When Pd5Sn7 [I4mm] (-4.5% uniaxial strain along [100], other dimensions held) is calculated with r2SCAN+SOC, the density of states within about 0.4 eV of the Fermi level is 0.327 states/eV per atom. When In₂B₅P₃As₄ [R3m, #160] is calculated with PBEsol, the density of states within about 0.4 eV of the Fermi level is 0.215 states/eV per atom. We ran HSE03 on Hf₂Sb [Fmmm, #69] and found that its density of states within about 0.4 eV of the Fermi level is 0.534 states/eV per atom. When LaInSiGe [P3m1, #156] is calculated with HSE06, the density of states within about 0.4 eV of the Fermi level is 0.268 states/eV per atom, the highest zone-centre vibration of the computed cell is 298.5 cm⁻¹ and the energy of mixing from LaInSi2 and LaInGe2 in the P-3m1 structure is 5.569 meV/atom. When PdAuCuSn [P-1] is calculated with PBEsol, the density of states within about 0.4 eV of the Fermi level is 0.424 states/eV per atom and the highest zone-centre vibration of the computed cell is 187.5 cm⁻¹. When TaCu₃Zn₂ [P4/mmm, #123] is calculated with r2SCAN, the density of states within about 0.4 eV of the Fermi level is 0.401 states/eV per atom. We ran r2SCAN+SOC on Li₃Lu₃Zn₂Ag [P-62m, #189] and found that its density of states within about 0.4 eV of the Fermi level is 0.734 states/eV per atom and its energy of mixing from LiLuZn and LiLuAg in the P-62m structure is -2.948 meV/atom. When Ti₃Fe₂Zn [P4/mmm, #123] is calculated with WC, the density of states within about 0.4 eV of the Fermi level is 0.649 states/eV per atom. We ran PBEsol on In₅P₂AsNSb [Cm, #8] and found that its density of states within about 0.4 eV of the Fermi level is 0.085 states/eV per atom and its energy of mixing from In5P2As2Sb and In5P2N2Sb in the Cm structure is 15.57 meV/atom. We ran revTPSS on GeSn2 [P3m1] and found that its density of states within about 0.4 eV of the Fermi level is 0.140 states/eV per atom. We ran LDA on WIr₃O₈ [R-3, #148] and found that its density of states within about 0.4 eV of the Fermi level is 0.329 states/eV per atom. When Cu₁₀InSn [C2/m, #12] (-2.4% biaxial (010) strain at constant perpendicular cell length) is calculated with OFR2 (remark: doubtful), the density of states within about 0.4 eV of the Fermi level is 0.275 states/eV per atom. When CuGe₂As₃ [Cm, #8] is calculated with SOGGA, the density of states within about 0.4 eV of the Fermi level is 0.141 states/eV per atom. When YNb₃Al₈ [R3m, #160] is calculated with LDA, the density of states within about 0.4 eV of the Fermi level is 0.456 states/eV per atom. When TiMo3 [Immm] is calculated with PBEsol, the density of states within about 0.4 eV of the Fermi level is 0.776 states/eV per atom and the highest zone-centre vibration of the computed cell is 299.3 cm⁻¹. When HfTiNiW3 [R3m] is calculated with r2SCAN, the density of states within about 0.4 eV of the Fermi level is 1.000 states/eV per atom, the highest zone-centre vibration of the computed cell is 303.1 cm⁻¹ and the energy of mixing from HfTiNi4 and HfTiW4 in the F-43m structure is 135.8 meV/atom. We ran optB88-vdW on La₂Y₂PSbBi₂ [P2/m, #10] and found that its density of states within about 0.4 eV of the Fermi level is 0.206 states/eV per atom. We ran r2SCAN on CuAl₅ [I4/mcm, #140] and found that its density of states within about 0.4 eV of the Fermi level is 0.324 states/eV per atom. We ran PBEsol on Sc₂MnAgC [P4/mmm, #123] and found that its density of states within about 0.4 eV of the Fermi level is 0.731 states/eV per atom, its shear modulus (Hill average) is 70.82 GPa, its Young's modulus (Hill average) is 176.6 GPa, its largest spin moment on one atom is 2.067 μB, its Poisson's ratio (Hill average) is 0.246 and its longitudinal speed of sound in a polycrystal is 6.082 km/s. We ran vdW-DF3-opt2 on Y₃Zn₂In [P4/mmm, #123] and found that its density of states within about 0.4 eV of the Fermi level is 0.785 states/eV per atom. We ran PBEsol on Ir₂SbAsTe₂ [Pm, #6] and found that its density of states within about 0.4 eV of the Fermi level is 0.093 states/eV per atom, its highest zone-centre vibration of the computed cell is 251.9 cm⁻¹ and its energy of mixing from IrAsTe and IrSbTe in the Pmn21 structure is 21.86 meV/atom. When MgInGa₄S₈ [F-43m, #216] (-2% uniaxial deformation along [111]) is calculated with PBEsol+D3(BJ), the density of states within about 0.4 eV of the Fermi level is 0.181 states/eV per atom. We ran HSE06 on Pd₄ZnCuAl₂ [Cmmm, #65] and found that its density of states within about 0.4 eV of the Fermi level is 0.272 states/eV per atom, its highest zone-centre vibration of the computed cell is 286.6 cm⁻¹ and its energy of mixing from Pd2CuAl and Pd2ZnAl in the I4/mmm structure is 5.547 meV/atom. When CaY₂Al₉ [R-3m, #166] is calculated with revTPSS, the density of states within about 0.4 eV of the Fermi level is 0.471 states/eV per atom.